DFT results

We ran HSE on Be substituting for Pt in L12 Pt3Sn (Pm-3m) (8.33% Be) and found that its D(E) averaged from about 0.4 eV below to about 0.4 eV above EF is 0.271 states/eV per atom.
When a neutral Si vacancy in LaPd2Al4Si (P4/nmm) (32-atom cell) is calculated with TASK, the D(E) averaged from about 0.4 eV below to about 0.4 eV above EF is 0.324 states/eV per atom.
When a neutral selenium-on-sulfur antisite (SeS) (site 3 of 3) in TaMoS3Se (No. 164) (36-atom host supercell) is calculated with r²SCAN+rVV10, the D(E) averaged from about 0.4 eV below to about 0.4 eV above EF is 0.317 states/eV per atom.
We ran r²SCAN on a substitutional nickel impurity at the cobalt site (NiCo) (11-fold site) in CuCo2Ge2 (No. 13) (substitution level 1/12) and found that its D(E) averaged from about 0.4 eV below to about 0.4 eV above EF is 0.454 states/eV per atom, its spin polarization P close to the Fermi level is -6.00 %, its net spin magnetisation per cell is 5.081 μB and its largest single-site spin moment (m_max) is 0.813 μB.
We ran r²SCAN+rVV10 on a substitutional nickel impurity at the palladium site (NiPd) in Hf2PdCu2 (No. 127) (substitution level 1/6) and found that its D(E) averaged from about 0.4 eV below to about 0.4 eV above EF is 0.707 states/eV per atom.
When Y2GaSnGe (Cm) is calculated with LDA, the D(E) averaged from about 0.4 eV below to about 0.4 eV above EF is 0.495 states/eV per atom.
We ran r²SCAN+SOC on a substitutional tantalum impurity at the zirconium site (TaZr) in ZrIr2 (No. 141) (substitution level 1/8) and found that its D(E) averaged from about 0.4 eV below to about 0.4 eV above EF is 0.560 states/eV per atom.
We ran HSE06+D3(BJ) on Al substituting for Ti in ZrTiSe4 (P2/m) (1 in 4) and found that its D(E) averaged from about 0.4 eV below to about 0.4 eV above EF is 0.181 states/eV per atom.
We ran r²SCAN on a substitutional rhodium impurity at the iron site (RhFe) in L12 Fe3Ge (substitution level 1/24) and found that its D(E) averaged from about 0.4 eV below to about 0.4 eV above EF is 0.503 states/eV per atom, its spin polarization P close to the Fermi level is -12.48 %, its net spin magnetisation per cell is 61.13 μB and its largest single-site spin moment (m_max) is 2.821 μB.
When CrHfCN (P4/mmm) is calculated with r²SCAN, the D(E) averaged from about 0.4 eV below to about 0.4 eV above EF is 0.118 states/eV per atom and the largest single-site spin moment (m_max) is 2.505 μB.
When Au3Cu12Zn10Ag2 (No. 12) (closely spaced dopants) is calculated with HISS (remark: doubtful), the D(E) averaged from about 0.4 eV below to about 0.4 eV above EF is 0.250 states/eV per atom.
We ran r²SCAN on a substitutional gallium impurity at the zinc site (GaZn) (8-fold site) in Ir2AuZn3 (No. 12) (substitution level 1/12) and found that its D(E) averaged from about 0.4 eV below to about 0.4 eV above EF is 0.200 states/eV per atom.
When a neutral vacant copper site (VCu) (site 1 of 3) in NiCu3 (No. 12) (32-atom host supercell) is calculated with GGA-PBEsol (remark: doubtful: the average over energy may be far from the value at the Fermi level itself, and can even change the other way), the D(E) averaged from about 0.4 eV below to about 0.4 eV above EF is 0.629 states/eV per atom.
We ran OFR2 on Mo2WAl (No. 123) and found that its D(E) averaged from about 0.4 eV below to about 0.4 eV above EF is 0.902 states/eV per atom.
We ran BEEF-vdW on a substitutional platinum impurity at the palladium site (PtPd) (next to 12 Pd) in WPd4 (No. 166) (substitution level 1/28) and found that its D(E) averaged from about 0.4 eV below to about 0.4 eV above EF is 1.124 states/eV per atom.
When Sc14Hf14Ir19Pd2 (No. 2) (middle dopant pair) is calculated with GGA-PBEsol, the D(E) averaged from about 0.4 eV below to about 0.4 eV above EF is 0.434 states/eV per atom.
When ZrTiNb2Ge2 (No. 42) is calculated with r²SCAN, the D(E) averaged from about 0.4 eV below to about 0.4 eV above EF is 0.534 states/eV per atom.
We ran GGA-PBEsol on MgRh6Si4 (No. 187) and found that its D(E) averaged from about 0.4 eV below to about 0.4 eV above EF is 0.385 states/eV per atom.
We ran GGA-PBEsol on a neutral silver-on-tellurium antisite (AgTe) (next to 1 Ag and 3 Pt) in Pt3Ag3Te8 (No. 166) (28-atom host supercell) and found that its D(E) averaged from about 0.4 eV below to about 0.4 eV above EF is 0.545 states/eV per atom.
We ran HSE03 on Mg substituting for Ag in AgCu4Bi (F-43m) (1 in 4) (remark: doubtful) and found that its D(E) averaged from about 0.4 eV below to about 0.4 eV above EF is 0.227 states/eV per atom.
When a substitutional silicon impurity at the germanium site (SiGe) (site 1 of 2) in Ti2Ge (No. 157) (substitution level 1/9) is calculated with HSE, the D(E) averaged from about 0.4 eV below to about 0.4 eV above EF is 0.457 states/eV per atom.
When neutral interstitial calcium (Ca_i) in CaRuPtSi2 (No. 119) (25-atom host supercell) is calculated with optB86b-vdW, the D(E) averaged from about 0.4 eV below to about 0.4 eV above EF is 0.352 states/eV per atom.
When La3PdAl3Si2 (No. 157) is calculated with HSE, the D(E) averaged from about 0.4 eV below to about 0.4 eV above EF is 0.385 states/eV per atom.
We ran r²SCAN on ScZnSn (No. 62) and found that its D(E) averaged from about 0.4 eV below to about 0.4 eV above EF is 0.497 states/eV per atom.
When TiMo2W3PtAl (P1) is calculated with WC, the D(E) averaged from about 0.4 eV below to about 0.4 eV above EF is 0.906 states/eV per atom.
We ran HSE12s on a substitutional hafnium impurity at the barium site (HfBa) (20-fold site) in BaPt3 (No. 12) (substitution level 1/9) and found that its D(E) averaged from about 0.4 eV below to about 0.4 eV above EF is 0.458 states/eV per atom.
We ran r²SCAN on a neutral vacant silver site (VAg) in La2AgAl7 (No. 99) (40-atom host supercell) and found that its D(E) averaged from about 0.4 eV below to about 0.4 eV above EF is 0.336 states/eV per atom.
We ran r²SCAN on La6RhTe2 (No. 157) and found that its D(E) averaged from about 0.4 eV below to about 0.4 eV above EF is 0.991 states/eV per atom.
We ran r²SCAN on Hf3ZrRe8 (No. 156) and found that its D(E) averaged from about 0.4 eV below to about 0.4 eV above EF is 0.802 states/eV per atom and its ΔE_mix vs. P63/mmc HfRe2 and P63/mmc ZrRe2 is 0.302 meV per atom.
When SrCa2Ga2 (No. 139) is calculated with GGA-PBEsol, the D(E) averaged from about 0.4 eV below to about 0.4 eV above EF is 0.857 states/eV per atom.
We ran GGA-PBEsol on LuY2Fe6Co3 (No. 166) and found that its D(E) averaged from about 0.4 eV below to about 0.4 eV above EF is 1.104 states/eV per atom, its spin polarization P close to the Fermi level is -35.68 %, its largest single-site spin moment (m_max) is 2.084 μB and its ΔE_mix vs. R-3m LuY2Fe9 and R-3m LuY2Co9 is 6.320 meV per atom.
We ran LDA on a substitutional antimony impurity at the germanium site (SbGe) in A15 Mo3Ge (substitution level 1/8) and found that its D(E) averaged from about 0.4 eV below to about 0.4 eV above EF is 0.515 states/eV per atom.